compound & space group & method & remark & result \\
\hline
Li2RbAsBr6 & R-3 & PET-OMat-S (machine-learned potential) & - & bulk modulus B 12 GPa \\
BeZnS2 & I-42d & PET-OMAD-S (machine-learned potential) & without LO-TO splitting & ω_max(Γ) 567 1/cm \\